DFT-PBEsol gives Pd substituting for Ni (Pd_Ni) (site 9 of 9) in Mn2Fe2Co3Ni9 [No. 25] (11.1% Pd) a lattice constant a of 3.522 Å, a cell parameter along the b axis of 3.561 Å, a unit-cell parameter c of 13.99 Å, a ⟨dNN⟩ (dopant site, 12-fold coordination) of 2.547 Å and a relative change in volume per atom of 3.201 %.
HSE12s predicts that neutral Zn on the Sb site (Zn_Sb) in SrZn3Sb3 [No. 148] (28-atom cell) has a density of states within about 0.4 eV of the Fermi energy of 0.190 states/eV per atom.
DFT-r2SCAN predicts that the TaNbN(0 1 0) surface [No. 11] (6.2 Å film) has a density of states within about 0.2 eV of the Fermi energy of 0.707 states/eV per atom.
mBEEF gives a neutral Si monovacancy (V_Si) (site 3 of 3) in Ti3Nb3Si4 [No. 38] (30-atom cell, from the pure elements) (remark: doubtful: it includes the strain energy of another functional's geometry) a defect formation energy of 3.40 eV.
LAK gives a neutral Ge monovacancy (V_Ge) in calcium metagermanate [No. 148] (40-atom cell) a total spin magnetic moment of the cell of 4 μ_B and a maximum local spin moment of 0.593 μ_B.
r²SCAN+rVV10 gives cubic Mn7CdO12 a density of states within about 0.4 eV of the Fermi energy of 0.150 states/eV per atom, a degree of spin polarisation around EF of 99.88 % and a maximum local spin moment of 3.544 μ_B.
WC gives the TaMo(1 1 0) surface [No. 139] (14.4 Å film) an electron work function of 3.47 eV.
DFT-HSE06 gives Re3Cl8F [No. 12] (middle pair) (remark: doubtful: the cell may not be fully relaxed) a calculated max. energy gap near EF of 1.335 eV and a calculated E_LUMO − E_HOMO of 1.335 eV.